First-principles data

Task: estimate the HSE06 result for Ba$_{2}$SrSn$_{2}$O$_{7}$ (I4/mmm) (at a pressure of 10 GPa) (remark: doubtful).
Answer: hole mass (harmonic mean over directions) 2.081 m_e

Task: estimate the PBEsol result for Cd$_{5}$ZnS$_{2}$Te$_{4}$ (Cm) (ε$_{biax}$ = +3% in the (001) plane).
Answer: hole mass (harmonic mean over directions) 0.407 m_e and mean in-plane stress, positive in tension 2.312 GPa